DFT results

Crystal, Space group, Method, Modulus of hydrostatic compression [GPa]
La2ZrZn, P4mm, r2SCAN meta-GGA, 32.5
CaMgTe2, R-3m, r2SCAN+rVV10, 46.3
Sc3ZrCu2, P4/mmm, r2SCAN meta-GGA, 81.5
Ti3Te5, P-1, r2SCAN+rVV10, 46.3
Pd3Pt5, R-3m, r2SCAN meta-GGA, 235
ordered Ba0.75Ca0.25, P4/mmm, r2SCAN meta-GGA, 9.0
Pb2B5O9Br, Pnn2, r2SCAN meta-GGA, 71.3
HfZrPdCu, Amm2, r2SCAN meta-GGA, 141